First-principles data

DFT-HSE06 run on CdPb4S5 [I4/mmm] finished: computed direct band gap = 1.389 eV, harmonic mean of the directional hole effective masses = 0.246 m₀